Simulation summary

r²SCAN+rVV10 run on 5-cation-layer CeO2(111) slab (fluorite, Fm-3m) in vacuum, O → 2 F substitution, 1 per 51 Å² on each side (remark: not checked against measurements) finished: spacing between cation layers 1 and 2 (counted from the surface, mean of both faces) = 3.125 Å, spacing between cation layers 2 and 3 (counted from the surface, mean of both faces) = 3.136 Å
r²SCAN+rVV10 run on zero-bias junction of w-AlN(0001) with O-terminated RuO2(100) on both sides, 8 cation planes thick, rutile RuO2 strained to fit the film, single domain, at the interface that the polarization points away from (remark: not checked against measurements; an electrode reconstructed; an interface reacted) finished: distance from the film's outermost cations to the electrode's first plane = 0.99 Å, buckling of the electrode's first plane = 2.32 Å, Bader charge of the nearer half of the electrode = -5.07 e/nm², mean Bader charge of the film's outermost N = -1.48 e, greatest height of the film's N beyond its outermost cations = 2.44 Å
RPBE//rev-vdW-DF2 run on CH3 adsorbed on Mo(110) precovered with 5.3 CH3 per nm², 1.12 nm² cell (remark: the same calculation in rev-vdW-DF2 missed its lab check on clean surfaces) finished: adsorption energy (negative if bound) = -1.32 eV, change in adsorption energy from the clean surface (positive if weaker) = 0.73 eV
r2SCAN meta-GGA run on defect complex V_O + 2 H near the heterointerface of an amorphous HfO2 film on amorphous In2O3, within non-crystalline HfO2, 5.4 Å from interface no. 1 (remark: one site in one model; one charge is only metastable; the same calculation in HSE06 missed its lab check) finished: transition level above valence band of amorphous In2O3 (+2/0) = 2.23 eV